Computed values

compound  space group  theory  remark  result
bismuth sulfobromide (BiSBr)  P-1  LDA  -  highest zone-centre vibration of the computed cell 282.9 cm⁻¹
RbNa2H3  Immm  r²SCAN  -  highest zone-centre vibration of the computed cell 926.8 cm⁻¹
anatase-type tin dioxide  -  HSE06  -  highest zone-centre vibration of the computed cell 768.5 cm⁻¹
SnPt$_2$S$_2$TeSe$_3$  Cm  r²SCAN+D3(BJ)  -  highest zone-centre vibration of the computed cell 299.4 cm⁻¹; energy of mixing from SnPt2S2Se4 and SnPt2S2Te4 in the C2/m structure -6.978 meV/atom
tin(II) telluride (SnTe)  Pnma  LDA  -  highest zone-centre vibration of the computed cell 140.2 cm⁻¹
MgZn$_4$Te$_4$Se  I-4  PBEsol  -  highest zone-centre vibration of the computed cell 256.4 cm⁻¹; energy of mixing from MgZn4Se5 and MgZn4Te5 in the I-4 structure 17.41 meV/atom; hole mass (harmonic mean over directions) 0.228 m_e
potassium rubidium tin chloride KRbSnCl$_6$  P3m1  SOGGA  -  highest zone-centre vibration of the computed cell 301.8 cm⁻¹
intermetallic ScMnPb  P6$_3$/mmc  HSE06  doubtful  highest zone-centre vibration of the computed cell 195.0 cm⁻¹; energy of mixing from Sc2Pb and Mn2Pb in the P63/mmc structure -120.3 meV/atom
scandium thallium indium telluride Sc$_3$Tl$_2$InTe$_6$  C2/m  r²SCAN  -  highest zone-centre vibration of the computed cell 233.4 cm⁻¹; energy of mixing from ScInTe2 and ScTlTe2 in the R-3m structure 0.840 meV/atom
intermetallic Zr$_2$Ta$_2$AgAu  P4mm  PET-OMAD-S (machine-learned potential)  -  highest zone-centre vibration of the computed cell 196.5 cm⁻¹; energy of mixing from ZrTaAg and ZrTaAu in the P4/nmm structure -3.604 meV/atom
silver magnesium aluminum telluride AgMgAlTe$_3$  Cm  PBEsol  -  highest zone-centre vibration of the computed cell 328.0 cm⁻¹
Ba$_2$Ca$_2$Zn$_2$BiAs$_3$  Cm  PBEsol  -  highest zone-centre vibration of the computed cell 227.7 cm⁻¹; energy of mixing from BaCaZnBi2 and BaCaZnAs2 in the Cmc21 structure 23.51 meV/atom
Sn$_3$GeO$_4$  I4mm  rVV10  -  highest zone-centre vibration of the computed cell 499.0 cm⁻¹
Mg$_3$ZnGe$_4$As$_8$  P1  HSE06  -  highest zone-centre vibration of the computed cell 302.8 cm⁻¹; energy of mixing from ZnGeAs2 and MgGeAs2 in the Pna21 structure 5.273 meV/atom
titanium tin oxide TiSnO$_4$  I4$_1$md  MACE-MPA-0+D3(BJ) (machine-learned potential)  -  highest zone-centre vibration of the computed cell 760.9 cm⁻¹; energy of mixing from SnO2 and TiO2 in the P42/mnm structure 41.00 meV/atom
AlInSb2  P-4m2  r²SCAN  -  highest zone-centre vibration of the computed cell 311.4 cm⁻¹; energy of mixing from InSb and AlSb in the F-43m structure 8.947 meV/atom